formula & space group & functional & formation enthalpy [eV per atom] \\
\hline
Ba$_{3}$Ce$_{2}$ThBi$_{6}$ & C2/m & r²SCAN+rVV10 & -1.04 \\
Ni4Cu4Ga & I4/mmm & DFT-r2SCAN & -0.06 \\
ZrIn2Ga & I4/mmm & DFT-r2SCAN & -0.40 \\
Au$_{3}$GeSb$_{2}$ & I4/mmm & DFT-r2SCAN & 0.05 \\
NaCu$_{2}$F$_{8}$ & C2/m & DFT-r2SCAN & -1.66 \\
Sc4MgSnC2 & P-6m2 & DFT-r2SCAN & -0.61 \\
Sr$_{2}$AgAu$_{4}$Ga$_{3}$ & P$\bar{4}$m2 & DFT-r2SCAN & -0.58 \\
YAg$_{2}$Al$_{3}$ & P6/mmm & DFT-r2SCAN & -0.36 \\
K3LaNp2Te6 & C2/m & r²SCAN+rVV10 & -1.54 \\
Ba$_{2}$ReF$_{8}$ & C2/m & DFT-r2SCAN & -3.37 \\
KRhPaS$_{3}$ & Cmcm & DFT-r2SCAN & -1.52 \\
CuNi$_{3}$Pd$_{2}$Te$_{8}$ & R3m & DFT-r2SCAN & -0.24 \\
MnSn$_{2}$S$_{3}$ & Pnma & r²SCAN+rVV10 & -0.61 \\
HfGa2Al & P4/mmm & DFT-r2SCAN & -0.38 \\
Hf$_{4}$Fe$_{3}$Ru & P4/mmm & DFT-r2SCAN & -0.31 \\
FePuF$_{6}$ & P$\bar{1}$ & r²SCAN+U & -3.35 \\
La$_{2}$Y & R$\bar{3}$m & DFT-r2SCAN & 0.05 \\
Ba$_{2}$SrAg$_{3}$O$_{6}$ & P4/mmm & DFT-r2SCAN & -1.57 \\
Ag$_{2}$Al$_{5}$ & C2/m & DFT-r2SCAN & 0.00 \\
Na$_{15}$Sn$_{4}$ & I$\bar{4}$3d & DFT-r2SCAN & -0.21 \\
Eu(TeO$_{3}$)Br & Pnma & DFT-r2SCAN & -1.94 \\
Rb$_{4}$InSbBr$_{12}$ & P4/mmm & r²SCAN+rVV10 & -1.33 \\
Gd$_{2}$FeSbO$_{7}$ & Imma & r²SCAN+U & -2.75 \\
Sr$_{3}$Pd$_{6}$Sb$_{5}$ & Pmmn & DFT-r2SCAN & -0.83 \\
C$_{14}$H$_{28}$Al$_{4}$B$_{2}$Br$_{14}$N$_{4}$ & P$\bar{1}$ & r²SCAN+rVV10 & -0.46 \\
K$_{2}$TlRhF$_{6}$ & Fm$\bar{3}$m & DFT-r2SCAN & -2.33 \\
Rb$_{2}$Li$_{2}$PuO$_{6}$ & R$\bar{3}$m & DFT-r2SCAN & -2.05 \\
Li2ThSnBr8 & P-1 & r²SCAN+rVV10 & -1.55 \\
ZrCoNi$_{2}$ & P4/mmm & DFT-r2SCAN & -0.26 \\
GeTe$_{2}$O$_{6}$ & C2/c & DFT-r2SCAN & -1.22 \\
Ba$_{2}$AuP$_{2}$ & C2/m & r²SCAN+rVV10 & -1.07 \\
HoSnGe & Cmcm & DFT-r2SCAN & -0.67 \\